DFT-LDA run on Ge2SeTe [R-3m, No. 166] finished: energy of formation = -0.2 eV per atom
DFT (PBE) run on cadmium magnesium zinc telluride Cd2MgZnTe4 [Ama2, No. 40] finished: energy of formation = -0.5 eV per atom
vdW-DF2 run on AuBiO2 [P4mm] (remark: doubtful: it includes the strain energy of another functional's geometry) finished: energy of formation = -0.5 eV per atom
DFT-LDA run on Sc8P3I3 [C2/m, No. 12] (remark: doubtful: it includes the strain energy of another functional's geometry) finished: energy of formation = -1.0 eV per atom
LAK run on PtPd2CoSi4 [Pm] (remark: doubtful: it includes the strain energy of another functional's geometry) finished: energy of formation = -0.3 eV per atom
DFT (PBE) run on thulium nickel arsenide TmNiAs [P63/mmc, No. 194] finished: energy of formation = -1.0 eV per atom
DFT (PBE) run on Cd5S3Te2 [R3m, No. 160] finished: energy of formation = -0.5 eV per atom
r2SCAN meta-GGA run on Mo2Ru3 intermetallic [P-3m1, No. 164] finished: energy of formation = 0.2 eV per atom
DFT (PBEsol) run on HfNbN2 [P-6m2] finished: energy of formation = -1.6 eV per atom
PET-MAD-S 1.6+D3(BJ) (machine-learned potential) run on 21R-SiC finished: energy of formation = -0.4 eV per atom [measured: SiC (phase not stated): formation enthalpy = -15 kcal/mol (298 K)]
r2SCAN meta-GGA run on Hf3ZrO8 [P-42m] finished: energy of formation = -3.9 eV per atom
DFT (PBEsol) run on strontium palladium gold germanide Sr2PdAu3Ge4 [Ibam, No. 72], Ibam configuration, 50% heteroatomic pairs finished: energy of formation = -0.6 eV per atom
DFT (PBE) run on Zn7S2Se5 [R3m] finished: energy of formation = -0.7 eV per atom
DFT (PBEsol) run on SmLaRh2Ni2 intermetallic [Imm2, No. 44] finished: energy of formation = -0.5 eV per atom
r2SCAN+D3(BJ) run on cesium rubidium fluoride Cs3RbF4 [Cmmm, No. 65] (remark: doubtful: it includes the strain energy of another functional's geometry) finished: energy of formation = -2.9 eV per atom
DFT (PBE) run on GeSiCSn [Pmm2, No. 25] (remark: doubtful: it includes the strain energy of another functional's geometry) finished: energy of formation = 0.4 eV per atom